First-principles data

With r2SCAN, we obtain for ordered Ca-for-Al substitution (1 per 8 Al sites) in AlN in P63mc (wurtzite structure, neutral Al7CaN8 cell of symmetry Cm) a volume change per Ca atom (from the pure host) of 12.2 Å³.